DFT results

## ScBeB4 (Pbam)
DFT-r2SCAN results
interband ε2 (0.5 eV): 38
interband ε2 (0.75 eV): 35
interband ε2 (1 eV): 26
interband ε2 (1.25 eV): 16
interband ε2 (1.5 eV): 12
interband ε2 (2 eV): 9.1

## RhInSn (F-43m, cubic)
DFT-r2SCAN results
interband ε2 (3 eV): 16
interband ε2 (5 eV): 7.1

## Mn4Co3Pt (Pmmm, orthorhombic)
DFT-r2SCAN results
interband ε2 (0.5 eV): 47
interband ε2 (0.75 eV): 25
interband ε2 (1 eV): 19
interband ε2 (1.25 eV): 17
interband ε2 (1.5 eV): 13
interband ε2 (2 eV): 15

## PdPt2Te4 (C2/m, monoclinic)
DFT-r2SCAN results
interband ε2 (0.5 eV): 63
interband ε2 (0.75 eV): 49
interband ε2 (1 eV): 42
interband ε2 (1.25 eV): 41
interband ε2 (1.5 eV): 31
interband ε2 (2 eV): 18

## CaIr3Si7 (R-3c, rhombohedral)
DFT-r2SCAN results
interband ε2 (3 eV): 18
interband ε2 (5 eV): 17

## TbNiSn (Pnma)
DFT-r2SCAN results
interband ε2 (3 eV): 12
interband ε2 (5 eV): 9.2

## CaNi2Cu3 (P6/mmm, hexagonal)
DFT-r2SCAN results
interband ε2 (0.5 eV): 71
interband ε2 (0.75 eV): 47
interband ε2 (1 eV): 35
interband ε2 (1.25 eV): 23
interband ε2 (1.5 eV): 17
interband ε2 (2 eV): 14

## PtCu6Zn (P4/mmm, tetragonal)
DFT-r2SCAN results
interband ε2 (3 eV): 8.1
interband ε2 (5 eV): 5.8

## Mg2FeRh4Sn (P4/mmm)
DFT-r2SCAN results
interband ε2 (3 eV): 14
interband ε2 (5 eV): 6.1

## Rh3Pt3B2 (Cmcm, orthorhombic)
DFT-r2SCAN results
interband ε2 (0.5 eV): 82
interband ε2 (0.75 eV): 67
interband ε2 (1 eV): 59
interband ε2 (1.25 eV): 54
interband ε2 (1.5 eV): 39
interband ε2 (2 eV): 22

## Y6GeTe2Se3 (C2/m, monoclinic)
r2SCAN+rVV10 results
interband ε2 (3 eV): 5.7
interband ε2 (5 eV): 8.2

## W2B3 (Imm2, orthorhombic)
DFT-r2SCAN results
interband ε2 (3 eV): 14
interband ε2 (5 eV): 10